Crystal; Space group; Case; Theory; Remark; Result; experiment
ruthenocene (C₁₀H₁₀Ru); -; +3% shear strain between [100] and [001]; LAK; doubtful; hole mass (harmonic mean over directions) 5.361 m_e; -
Al₂GaInCu₄S₈; Amm2; +2% uniaxial strain along [100]; DFT (PBEsol); -; "hole mass (harmonic mean over directions) 0.412 m_e; energy relative to the unstrained cell 2.149 meV/atom; uniaxial stress, positive in tension 1.911 GPa"; -
Ag₂KAsCl₆; R3; on the lattice of KAg2SbCl6; TASK; doubtful; hole mass (harmonic mean over directions) 2.691 m_e; -
C4H6N2S3; P21/c; -; mBEEF; doubtful; hole mass (harmonic mean over directions) 5.253 m_e; -
C₄H₂₀B₄F₂N₂O₆; P-1; at 3 GPa; r2SCAN+D3(BJ)-ATM+SOC; doubtful; hole mass (harmonic mean over directions) 5.603 m_e; -
Sn₄CdZnO₆; Pm; -; r2SCAN meta-GGA; -; hole mass (harmonic mean over directions) 1.397 m_e; -
BaLa2Nb2O9; I4/mmm; -1% uniaxial strain along [100]; r2SCAN meta-GGA; -; "hole mass (harmonic mean over directions) 1.713 m_e; energy relative to the unstrained cell 1.249 meV/atom; uniaxial stress, positive in tension -2.707 GPa"; -
CClN; Imm2; -; rVV10; -; hole mass (harmonic mean over directions) 1.452 m_e; -
Pb₄ZnTe₂Se₃; Cm; -; DFT (PBEsol); doubtful: the gap is so narrow that the bands may be inverted; hole mass (harmonic mean over directions) 0.227 m_e; -
BaInAlO4; I4mm; -; DFT (PBEsol); -; hole mass (harmonic mean over directions) 1.561 m_e; -
Cd₂HgSSe₂; Imm2; -; r2SCAN meta-GGA; -; "hole mass (harmonic mean over directions) 0.187 m_e; shear modulus (Hill average) 14.99 GPa; Young's modulus (Hill average) 41.15 GPa; Poisson's ratio (Hill average) 0.372; longitudinal speed of sound in a polycrystal 3.474 km/s"; -
C₁₃H₁₁Br₂N₂Sb; Cm; -1% biaxial strain in the (001) plane; DFT-LDA; doubtful: the cell may not be fully relaxed; hole mass (harmonic mean over directions) 4.497 m_e; -
Pd₂BaS₄; P2₁/m; -; r2SCAN meta-GGA; doubtful; hole mass (harmonic mean over directions) 1.938 m_e; -
Re₂HfS₃Se₂Te; Cm; -1.6% biaxial strain in the (001) plane; rev-vdW-DF2; doubtful; hole mass (harmonic mean over directions) 1.625 m_e; -
SnZnRb₂Te₄; I-42m; -1.5% uniaxial strain along [001]; DFT-LDA; -; hole mass (harmonic mean over directions) 0.674 m_e; -
C₂H₆Mg; P2₁/c; -; GLLB-SC; doubtful; hole mass (harmonic mean over directions) 2.651 m_e; -
cyclohexaselenium (Se); -; -; HSE06+D3; -; hole mass (harmonic mean over directions) 1.242 m_e; Se (trigonal, P3121): hole mass = 1.4 m_e (density-of-states)
Pb2Cd4Se3Te3; Cm; -; HSE06 hybrid DFT; doubtful; hole mass (harmonic mean over directions) 0.617 m_e; -
In₄CsI₅; R-3m; -; r2SCAN meta-GGA; -; "hole mass (harmonic mean over directions) 0.574 m_e; shear modulus (Hill average) 5.43 GPa; Young's modulus (Hill average) 14.47 GPa; elastic constant C11 21.38 GPa; elastic constant C12 8.49 GPa"; -
Mg₃BeS₂Se₂; R3m; -; r2SCAN meta-GGA; -; hole mass (harmonic mean over directions) 0.643 m_e; -
O; C2/m; at 4.5 GPa; PBEsol+D3(BJ); doubtful; hole mass (harmonic mean over directions) 2.063 m_e; -
C₁₆H₄Cl₄N₄; P-1; -; rVV10; doubtful; hole mass (harmonic mean over directions) 1.194 m_e; -
Al₅InSb₆; Pm; +1% biaxial strain in the (001) plane, other dimensions held; DFT (PBEsol); -; "hole mass (harmonic mean over directions) 0.148 m_e; energy relative to the unstrained cell 2.437 meV/atom; mean in-plane stress, positive in tension 1.245 GPa"; -
Rb2SnSe2O8; R-3m; -; WC; -; hole mass (harmonic mean over directions) 2.367 m_e; -